First-principles data

SnH$_{4}$ (C2/c) | rev-vdW-DF2 | volumetric mass density 2.56 g/cm^3 | energy relative to the most stable decomposition products 276 meV per atom
Fe$_{4}$Ni$_{5}$Zn (Pmmm) | r²SCAN | volumetric mass density 8.57 g/cm^3 | energy relative to the most stable decomposition products 20 meV per atom | cohesive energy of the solid 4.45 eV/atom | density of states at the Fermi level 0.51 per eV per atom
GeSiS4 (I-4) | r²SCAN | volumetric mass density 2.72 g/cm^3 | energy relative to the most stable decomposition products 8 meV per atom | cohesive energy of the solid 3.95 eV/atom
V$_{5}$Ge$_{3}$ (I4/mcm), spin-unpolarized | r²SCAN | volumetric mass density 7.21 g/cm^3 | cohesive energy of the solid 4.79 eV/atom | density of states at the Fermi level 0.532 per eV per atom